Calculated properties

ZnCdHg2S2Te2 [P3m1], +1% biaxial strain in the (0001) plane | PET-OMat-S (machine-learned potential) | E$_{strain}$: 1.362 meV atom⁻¹ | mean in-plane normal stress in the tension-positive convention: 0.729 GPa
CuPt7 [Fm-3m], +0.5% uniaxial strain along [110] | PET-OMAD-S (machine-learned potential) | E$_{strain}$: 0.227 meV atom⁻¹ | σ (uniaxial, tension positive): 0.947 GPa
CdHgSSe [Pmm2], +1.2% biaxial strain in the (001) plane | vdW-DF-cx | E$_{strain}$: 0.871 meV atom⁻¹ | mean in-plane normal stress in the tension-positive convention: 0.405 GPa
Sn$_{2}$Si$_{7}$C [P1], +2.4% biaxial strain in the (001) plane | DFT (r2SCAN) | E$_{strain}$: 12.49 meV atom⁻¹ | mean in-plane normal stress in the tension-positive convention: 4.078 GPa
GeSi$_{3}$ [R3m], -2% biaxial strain in the (0001) plane | GFN1-xTB (tight binding) | E$_{strain}$: 10.21 meV atom⁻¹ | mean in-plane normal stress in the tension-positive convention: -3.723 GPa
NbMnSi [P$\bar{6}$2m], +1.5% biaxial strain in the (0001) plane | PET-OMat-S (machine-learned potential) | E$_{strain}$: 4.016 meV atom⁻¹ | mean in-plane normal stress in the tension-positive convention: 3.394 GPa
Fe$_{2}$Pt$_{3}$Ni$_{3}$ [Pmm2], +2.4% biaxial strain in the (001) plane | EAM (force field) | E$_{strain}$: 10.77 meV atom⁻¹ | mean in-plane normal stress in the tension-positive convention: 5.867 GPa
ScGa$_{3}$O$_{6}$ [Cm], +2.4% biaxial strain in the (001) plane, other dimensions held | DFT (PBEsol) | E$_{strain}$: 9.817 meV atom⁻¹ | mean in-plane normal stress in the tension-positive convention: 5.511 GPa
Ga$_{4}$Se$_{3}$S [R3m], +1.6% biaxial strain in the (0001) plane, other dimensions held | PET-OMat-S+D3(BJ) (machine-learned potential) | E$_{strain}$: 4.491 meV atom⁻¹ | mean in-plane normal stress in the tension-positive convention: 1.825 GPa
Pt$_{2}$GeSi [Pmc2$_{1}$], +0.75% shear strain between [100] and [001] | MACE-MPA-0 (machine-learned potential) | E$_{strain}$: 0.130 meV atom⁻¹ | stress in shear: 0.344 GPa
Na2ScBiSb [P4/nmm], +2.4% biaxial strain in the (001) plane | DFT (PBEsol) (remark: doubtful) | E$_{strain}$: 9.310 meV atom⁻¹
ScNbSn4 [F222], +3% biaxial strain in the (010) plane | PET-OMat-S (machine-learned potential) | E$_{strain}$: 21.78 meV atom⁻¹ | mean in-plane normal stress in the tension-positive convention: 4.838 GPa
Mo$_{4}$S$_{7}$Se [Pm], -3% biaxial strain in the (001) plane | PBE+D3(BJ) | E$_{strain}$: 28.76 meV atom⁻¹ | mean in-plane normal stress in the tension-positive convention: -9.060 GPa
silicon [C2/m], +2.4% uniaxial strain along [100] | Tersoff (force field) | E$_{strain}$: 3.920 meV atom⁻¹ | σ (uniaxial, tension positive): 2.507 GPa
germanium selenide, 2D sheet, -1% biaxial strain in its plane | PET-OMat-S (machine-learned potential) | E$_{strain}$: 1.573 meV atom⁻¹ | average in-plane stress σ$_{2D}$ (+ tensile, − compressive): -0.441 N/m
InGaO3 [R32], -1% biaxial strain in the (0001) plane | DFT (PBEsol) | E$_{strain}$: 2.841 meV atom⁻¹ | mean in-plane normal stress in the tension-positive convention: -3.841 GPa
anatase hafnium oxide [I4$_{1}$/amd], -0.5% biaxial strain in the (001) plane | vdW-DF | E$_{strain}$: 0.257 meV atom⁻¹ | mean in-plane normal stress in the tension-positive convention: -1.253 GPa
Ca$_{3}$ZnF$_{8}$ [Cmmm], -3.6% biaxial strain in the (100) plane | DFT (PBEsol) | E$_{strain}$: 25.40 meV atom⁻¹ | mean in-plane normal stress in the tension-positive convention: -7.879 GPa
Sr$_{2}$TiNbO$_{6}$ [P4/mmm], -1% biaxial strain in the (001) plane | RPBE | E$_{strain}$: 3.016 meV atom⁻¹ | mean in-plane normal stress in the tension-positive convention: -3.704 GPa
silica [Cc], -3.6% uniaxial strain along [010], other dimensions held | rev-vdW-DF2 | E$_{strain}$: 4.499 meV atom⁻¹ | σ (uniaxial, tension positive): -2.778 GPa
MgPb [Pmma], +1% uniaxial strain along [010] | EAM (force field) (remark: doubtful: it relaxed to a cell whose proportions differ from the given one's by over 8%) | E$_{strain}$: 0.266 meV atom⁻¹ | σ (uniaxial, tension positive): 0.325 GPa
Al$_{3}$InN$_{4}$ [Cm], +1.5% uniaxial strain along [010] | DFT (r2SCAN) | E$_{strain}$: 2.179 meV atom⁻¹ | σ (uniaxial, tension positive): 4.119 GPa
CuAu-ordered copper indium sulfide [P$\bar{4}$m2], +1% uniaxial strain along [100] | DFT (r2SCAN) | E$_{strain}$: 0.545 meV atom⁻¹ | σ (uniaxial, tension positive): 0.822 GPa
CuAu-type InGaP$_{2}$, +1.5% uniaxial strain along [110], other dimensions held | PET-OMat-S (machine-learned potential) | E$_{strain}$: 1.654 meV atom⁻¹ | σ (uniaxial, tension positive): 1.477 GPa
Ga$_{5}$P$_{4}$As [R3m], +1.6% uniaxial strain along [1-100] | GFN1-xTB (tight binding) | E$_{strain}$: 1.755 meV atom⁻¹ | σ (uniaxial, tension positive): 1.545 GPa
Li2TaNbO6 [R-3], +1% uniaxial strain along [11-20] | DFT (PBEsol) | E$_{strain}$: 0.616 meV atom⁻¹ | σ (uniaxial, tension positive): 2.191 GPa
AgCuIn$_{4}$ [I422], +3% uniaxial strain along [001], other dimensions held | PET-MAD-S 1.6 (machine-learned potential) | E$_{strain}$: 4.807 meV atom⁻¹ | σ (uniaxial, tension positive): 2.350 GPa
Ba$_{3}$SrNb$_{2}$O$_{9}$ [P$\bar{3}$m1], -2% uniaxial strain along [0001] | PET-MAD-S 1.6 (machine-learned potential) | E$_{strain}$: 1.376 meV atom⁻¹ | σ (uniaxial, tension positive): -1.414 GPa
Ca$_{2}$PbF$_{6}$ [P$\bar{3}$m1], -0.5% biaxial strain in the (11-20) plane | SevenNet-0 (machine-learned potential) | E$_{strain}$: 0.251 meV atom⁻¹ | mean in-plane normal stress in the tension-positive convention: -0.534 GPa
Nb2CN [Imm2], +1.5% biaxial strain in the (010) plane | PET-MAD-S 1.6 (machine-learned potential) | E$_{strain}$: 8.705 meV atom⁻¹ | mean in-plane normal stress in the tension-positive convention: 8.007 GPa
BiSbTe3, sheet, +0.75% biaxial strain in its plane | MACE-MPA-0 (machine-learned potential) | E$_{strain}$: 0.743 meV atom⁻¹ | average in-plane stress σ$_{2D}$ (+ tensile, − compressive): 0.467 N/m
TaNb$_{2}$P$_{3}$ [Fdd2], +4.5% shear strain between [010] and [001] | DFT (PBE) | E$_{strain}$: 11.00 meV atom⁻¹ | stress in shear: 5.001 GPa